Within HSE06-D3(BJ)//r2SCAN+rVV10, the reaction O-H* + SiH3(NiPr2) → O-SiH3* + HNiPr2 (first ligand exchange) on α-Al₂O₃(0001) with a hydroxylated surface: terminal OH 5.1 nm⁻², bridging OH 5.1 nm⁻² (surface supercell of 1.37 nm²) (remark: not checked against measurements) is found to have an E_ads before reaction (negative = bound) of -0.79 eV, an energy of the separated products relative to the separated reactants of -0.92 eV, a pre-desorption reaction energy, from separated reactants to adsorbed products of -1.49 eV and a desorption energy of the volatile product of 0.57 eV. Within r2SCAN+rVV10, the etch step (*N)2Si(OH)2 + H2O(g) → (*N)Si(OH)3 + *NH (H2O breaking the Si-N back bond; once the site has reacted with 1 H2O) on β-Si₃N₄(10-10) with surface group densities of 4.5 nm⁻² for NH₂ and 4.5 nm⁻² for NH (in-plane cell area of 1.32 nm²) (remark: not checked against measurements) is found to have an adsorption energy E_ads before reaction (negative = exothermic) of -0.66 eV, a product energy relative to the separated reactants of -0.28 eV and a reaction energy at the most favourable site found (product relative to separated reactants) of -0.57 eV. Within HSE06-D3(BJ)//r2SCAN+rVV10 with a ωB97M-V cluster correction, the etch step F2(g) → F (on the site's neighbour Si) + F (on the site's own Si), with the surface's Si-Si parted (the first reaction of F2 near the Si-Si back bond of (*Si)(*SiF)2SiF) on (110) surface of silicon with every outermost atom terminated by a single fluorine atom (in-plane cell area of 1.25 nm²) (remark: not checked against measurements) is found to have an adsorption energy E_ads before reaction (negative = exothermic) of -0.08 eV and a product energy relative to the separated reactants of -7.08 eV. The reaction O-GaEt2* + H2O2 → O-GaEt(OEt)* + H2O (oxidant's insertion; following O-H* + GaEt3 → O-GaEt2* + C2H6; the grafted Ga is bonded to one O and one OH of the surface) on hydroxylated β-Ga2O3(010), with 5.8 terminal OH and 5.8 bridging OH per nm² (1.37 nm² cell) was studied in RPBE//r2SCAN+rVV10 (remark: not checked against measurements), where its E_ads before reaction (negative = bound) equals -0.18 eV, its energy of the separated products relative to the separated reactants equals -3.72 eV, its E(separated products, best site found) − E(separated reactants) equals -3.74 eV, its pre-desorption reaction energy, from separated reactants to adsorbed products equals -3.94 eV and its desorption energy of the volatile product equals 0.23 eV. The reaction O-H* + Cu(hfac)(vtms) → O-Cu(vtms)* + Hhfac (first ligand exchange; vtms = vinyltrimethylsilane) on hydroxylated m-HfO₂(-111), OH_t = 2.3 nm⁻² and OH_br = 2.3 nm⁻² (t = terminal, br = bridging) (surface supercell of 1.31 nm²) was studied in rev-vdW-DF2//r2SCAN+rVV10 (remark: not checked against measurements; a bond of the adsorbed molecule has already changed; other bonds change too), where its E_ads before reaction (negative = bound) equals -1.51 eV. The reaction H2(g) → H* + H* (dissociative adsorption) at the two atoms of one dimer (bare As and bare As) on clean InAs(001)-(2×4)β2 (dimer of the uppermost layer, lateral cell area of 2.96 nm²) was studied in rev-vdW-DF2//r2SCAN+rVV10 (remark: not checked against measurements), where its E_ads before reaction (negative = bound) equals -0.08 eV and its reaction energy from separated reactants to product equals 0.80 eV. The ligand transfer F* + AlH(CH3)2 → H* + AlF(CH3)2, which hands H to a top Si atom (originally bonded to 3 O and 1 F) on α-cristobalite SiO2(101) with 4.9 F per nm² (1.63 nm² cell) was studied in ωB97M-V//r2SCAN+rVV10 with a CCSD(T) cluster correction (remark: not checked against measurements), where its E_ads before reaction (negative = bound) equals -0.50 eV, its ΔE (separated reactants → separated products) equals -0.50 eV, its energy of the adsorbed product state with respect to the separated reactants equals -1.06 eV and its energy to desorb the gaseous product equals 0.56 eV. Within RPBE//r2SCAN+rVV10, the etch step (*Ge)2GeF2 + H2O(g) → (*Ge)GeF2(OH) + *GeH (H2O breaking the Ge-Ge back bond; once the site has reacted with 1 F2) on (100) germanium with a 2×1 dimer reconstruction and every dimer atom singly F-terminated (in-plane cell area of 1.28 nm²) (remark: not checked against measurements) is found to have an adsorption energy E_ads before reaction (negative = exothermic) of -0.16 eV, a product energy relative to the separated reactants of 0.59 eV and a reaction energy at the most favourable site found (product relative to separated reactants) of 0.53 eV. The etch step CH3F(g) → CH3 (on 3 W) + F (on 1 W) (CH3F breaking its C-F bond) on W(110) at zero adsorbate coverage (cell area 1.13 nm²) was studied in rev-vdW-DF2//r2SCAN+rVV10 (remark: not checked against measurements; its electronic state is in doubt), where its E_ads before reaction (negative = bound) equals -0.33 eV. The reaction SiH3(NiPr2) → SiH3* + NiPr2* (dissociative adsorption) on bare rutile TiO₂(110) (surface supercell of 1.15 nm²) was studied in RPBE//r2SCAN+rVV10 (remark: not checked against measurements; sensitive to the slab's thickness), where its E_ads before reaction (negative = bound) equals 0.31 eV, its reaction energy from separated reactants to product equals 0.47 eV and its reaction energy relative to the separated reactants, product at the best site found equals 0.26 eV. The etch step (*NH)(*O)SiF2 + H2O(g) → (*NH)SiF2(OH) + *OH (H2O breaking the Si-O back bond; once the site has reacted with 1 HF) on amorphous Si2N2O with 1.7 NH2, 3.4 OH and 3.4 NH per nm² (at the Si that starts bonded to F at 1.58, F at 1.60, O at 1.62 and N at 1.68 Å, whose 1.62 Å bond breaks, 1.18 nm² cell) was studied in HSE06-D3(BJ)//r2SCAN+rVV10 (remark: not checked against measurements; one patch of a glass that a learned potential made; one site of one small amorphous model; the surface is metastable, as it has a lower form), where its adsorption energy E_ads before reaction (negative = exothermic) equals -0.66 eV. The ligand transfer F* + AlCl(CH3)2 → Cl* + AlF(CH3)2, which hands Cl to a top Al atom (originally bonded to 6 F; already with 2 Cl in place of as many F) on α-AlF3(01-12) at its sixfold site (1.92 nm² cell) was studied in ωB97M-V//r2SCAN+rVV10 (remark: not checked against measurements), where its E_ads before reaction (negative = bound) equals -2.23 eV. Within RPBE//r2SCAN+rVV10, the ligand transfer F* + ZrCl4 → Cl* + ZrFCl3, which hands Cl to a top La atom (originally bonded to 9 F) on LaF₃ (0001) surface (cell area 1.33 nm²) (remark: not checked against measurements) is found to have an E_ads before reaction (negative = bound) of -0.02 eV, a ΔE (separated reactants → separated products) of -0.19 eV, an energy of the adsorbed product state with respect to the separated reactants of -0.31 eV and an energy to desorb the gaseous product of 0.12 eV. The ligand transfer Cl* + HI → I* + HCl, which hands I to a top Mg atom (originally bonded to 5 Cl) on MgCl₂ (10-14) surface (cell area 1.56 nm²) was studied in r2SCAN+rVV10 (remark: not checked against measurements), where its E_ads before reaction (negative = bound) equals -0.33 eV, its ΔE (separated reactants → separated products) equals 0.12 eV and its energy of the adsorbed product state with respect to the separated reactants equals 0.27 eV. Within rev-vdW-DF2//r2SCAN+rVV10, the reaction AsH3(g) + Cl* → AsH2* + HCl(g) (exchange with a surface group; the molecule's H atom bonds to the surface group's Cl atom, and the rest of the molecule stays on the surface) at a surface Ga atom on otherwise clean GaSb(110) (a neighbouring Sb bears H, 1.58 nm² cell) (remark: not checked against measurements) is found to have an E_ads before reaction (negative = bound) of -0.61 eV, an energy of the separated products relative to the separated reactants of 0.51 eV, a pre-desorption reaction energy, from separated reactants to adsorbed products of 0.05 eV and a desorption energy of the volatile product of 0.46 eV. Within RPBE//r2SCAN+rVV10, the reaction AsH3(g) → AsH2* + H* (dissociative adsorption; AsH2 goes to the Ga adatom and H to the N rest atom) at an adatom and the nearest rest atom (bare Ga and bare N) on clean GaN(000-1)-2×2 with Ga adatoms (1.05 nm² cell) (remark: not checked against measurements) is found to have an E_ads before reaction (negative = bound) of -0.29 eV and a reaction energy from separated reactants to product of -2.94 eV.